Computed values

compound; functional; result
single Ir-for-Nb substitution 4.1 Å under the terminating Si plane of NbSi₂(101̄2); rev-vdW-DF2; "height of Ir above the clean surface's top atoms -4.20 Å; displacement of Ir from the lattice site 0.09 Å; distance from Ir to the nearest Si 2.59 Å; Bader charge of Ir -1.11 e; largest displacement of a host atom 0.15 Å"
Ir in place of one Cu atom in the top plane of the Cu(110) surface; rev-vdW-DF2; "height of Ir above the clean surface's top atoms 0.01 Å; displacement of Ir from the lattice site 0.01 Å; distance from Ir to the nearest Cu 2.50 Å; Bader charge of Ir -0.50 e; largest displacement of a host atom 0.06 Å"
iridium replacing one molybdenum atom 1.2 Å beneath the silicon-terminated (101̄1) face of hexagonal MoSi₂; rev-vdW-DF2; "height of Ir above the clean surface's top atoms -1.33 Å; displacement of Ir from the lattice site 0.13 Å; distance from Ir to the nearest Si 2.45 Å; Bader charge of Ir -1.31 e; largest displacement of a host atom 0.12 Å"